First-principles data

WVN2 (space group P63/mmc), neutral N vacancy, 32-atom cell | PBE | mean radial shift ⟨Δr⟩ of the defect's first neighbours (negative if inward) 0.027 Å | maximum host-atom displacement Δr_max 0.075 Å
MgCdS2 (space group P3m1), neutral Cd vacancy, 36-atom cell | r2SCAN | mean radial shift ⟨Δr⟩ of the defect's first neighbours (negative if inward) -0.053 Å | maximum host-atom displacement Δr_max 0.093 Å
A15 Nb₃Ga, neutral Ga_Nb center, 32-atom cell | r2SCAN | mean radial shift ⟨Δr⟩ of the defect's first neighbours (negative if inward) 0.029 Å | maximum host-atom displacement Δr_max 0.066 Å
rhombohedral chromium trichloride, neutral v_Cl center, 32-atom cell | r2SCAN+rVV10 | mean radial shift ⟨Δr⟩ of the defect's first neighbours (negative if inward) 0.136 Å | maximum host-atom displacement Δr_max 0.146 Å
BaTi₂As₂O (space group P4/mmm), neutral As_Ti center, 24-atom cell | PBEsol | mean radial shift ⟨Δr⟩ of the defect's first neighbours (negative if inward) 0.065 Å | maximum host-atom displacement Δr_max 0.065 Å
Si₇Ge₆Sn (space group Cm), neutral v_Si center (site 7 of 7), 42-atom cell | PBE | mean radial shift ⟨Δr⟩ of the defect's first neighbours (negative if inward) -0.252 Å | maximum host-atom displacement Δr_max 0.282 Å
CdZnTe₂ (space group P1), neutral v_Te center (site 4 of 4), 32-atom cell | r2SCAN | mean radial shift ⟨Δr⟩ of the defect's first neighbours (negative if inward) -0.111 Å | maximum host-atom displacement Δr_max 0.963 Å
NbSiC2 (space group R3m), neutral Nb-on-Si antisite, 28-atom cell | PBE | mean radial shift ⟨Δr⟩ of the defect's first neighbours (negative if inward) 0.143 Å | maximum host-atom displacement Δr_max 0.185 Å
InGaO₃ (space group R32), neutral In_Ga center, 40-atom cell | PBE | mean radial shift ⟨Δr⟩ of the defect's first neighbours (negative if inward) 0.114 Å | maximum host-atom displacement Δr_max 0.155 Å
lanthanum oxysulfide (space group C2/m), neutral v_O center, under +1.2% of biaxial strain in the (10-10) plane, 30-atom cell | PBEsol | mean radial shift ⟨Δr⟩ of the defect's first neighbours (negative if inward) 0.112 Å | maximum host-atom displacement Δr_max 0.130 Å
rock-salt calcium telluride (space group Fm3̄m), neutral v_Te center, 32-atom cell | PBE | mean radial shift ⟨Δr⟩ of the defect's first neighbours (negative if inward) -0.061 Å | maximum host-atom displacement Δr_max 0.061 Å
SnSi₅N₈ (space group R3̄m), neutral v_N center (next to 4 Si), 28-atom cell | r2SCAN | mean radial shift ⟨Δr⟩ of the defect's first neighbours (negative if inward) 0.062 Å | maximum host-atom displacement Δr_max 0.119 Å